crystal, symmetry, method, remark, result
monoclinic Ca2Pt2ZnIn3, "Cm, #8", r2SCAN, -, average volume per atom 21.8 Å3/atom
monoclinic Zn4Ga, "C2/m, #12", r2SCAN, -, Zn 3d partial density of states at the Fermi level per eV per Zn atom 0.007; Ga 4s partial density of states at the Fermi level per eV per Ga atom 0.045; Ga 4p partial density of states at the Fermi level per eV per Ga atom 0.39
orthorhombic NbCuSn, "Pnma, #62", r2SCAN, -, average volume per atom 17.1 Å3/atom
triclinic K2NaH2IO6·4H2O, "P-1, #2", r²SCAN+rVV10, -, average Bader volume per K atom 19.5 Å^3; average Bader volume per Na atom 8.0 Å^3; average Bader volume per H atom 1.6 Å^3; average Bader volume per I atom 8.5 Å^3; average Bader volume per O atom 16.7 Å^3
orthorhombic TlPbI2Cl, "Cmcm, #63", r²SCAN+rVV10, -, electron DOS effective mass 0.76 m_e; CB effective density of states at 300 K 1.7e+19 cm⁻³; energy separation between the two lowest conduction bands 0.02 eV; effective mass of holes 0.75 m_e; valence band DOS mass 0.89 m_e; effective density of states for holes at T = 300 K 2.1e+19 cm⁻³
rhombohedral La3ScIr8, "R3m, #160", r2SCAN, -, colour parameter L* 84; CIELAB a* 3; b* value 2; chroma in the CIE L*a*b* colour space 4
tetragonal Ni2PtAl, "P4/mmm, #123", r2SCAN, -, total DOS at the Fermi energy calculated with SOC 0.47 per eV per atom; atomisation energy per atom including spin-orbit effects 5.05 eV/atom
tetragonal GdYCu2O2S2, "P4mm, #99", r2SCAN, -, electron band mass 0.40 m_e
orthorhombic Cs3Pu4Br12, "Immm, #71", HSE06, -, theoretical band gap E_g 0.00 eV
tetragonal TiPd4Au4, "I4/mmm, #139", r2SCAN, -, total DOS at the Fermi energy calculated with SOC 0.27 per eV per atom
orthorhombic Ti6Mn5Si, "Pmmn, #59", r2SCAN, "metallic, and in good metals electrons carry most of the heat", Pugh's ratio B/G 1.67; v_l 6.09 km/s; speed of sound (transverse waves) 3.51 km/s; average acoustic velocity 3.90 km/s; Debye characteristic temperature 485 K; minimum lattice thermal conductivity 1.3 W/mK
rhombohedral Ni3Ga2Al2, "R-3m, #166", r2SCAN, -, EFG V_zz (Ga) -5.13 ×10²¹ V/m²; asymmetry parameter of the electric field gradient at Ga 0.00; modulus of the gallium nuclear quadrupole coupling e²Qq/h 21.2 MHz; highest pure quadrupole resonance frequency of gallium 10.6 MHz; EFG V_zz (Al) 1.89 ×10²¹ V/m²; asymmetry parameter of the electric field gradient at Al 0.00
orthorhombic RbLuFeO3, "Cmcm, #63", r²SCAN+U, -, average volume per atom 16.7 Å3/atom
YbPdIn, P-62m, r2SCAN, -, per-atom electron population of the occupied Yb(5d) states 1.8; occupied Yb 5d band centre relative to E_F -2.98 eV; per-atom electron population of the occupied Yb(4f) states 13.7; occupied Yb 4f band centre relative to E_F -0.34 eV; per-atom electron population of the occupied Pd(4d) states 9.3; occupied Pd 4d band centre relative to E_F -3.25 eV
orthorhombic Sr2Ag3Ga, "Pmm2, #25", r2SCAN, -, ħω_p 4.20 eV; root-mean-square Fermi velocity 4.95 ×10⁵ m/s; product of resistivity and mean free path 16.1 ×10⁻¹⁶ Ω m²; minimum plasma frequency 3.93 eV; highest plasma frequency ω_p in any direction 4.66 eV; product of resistivity and electron mean free path along the most favourable axis 14.0 ×10⁻¹⁶ Ω m²
monoclinic ordered Ti2Ga0.5Al0.5, "C2/m, #12", r2SCAN, -, modulus of the aluminum nuclear quadrupole coupling e²Qq/h 9.36 MHz; highest pure quadrupole resonance frequency of aluminum 2.79 MHz